First-principles data

Crystal	System	lab value	Method	Theoretical energy band gap [eV]
rhombohedral TiBaO₃	uniaxially strained by +1.6% along [0001], zero transverse strain	unstrained TiBaO3 (tetragonal, P4mm): band gap 3.2 eV (approximate)	r2SCANh	3.7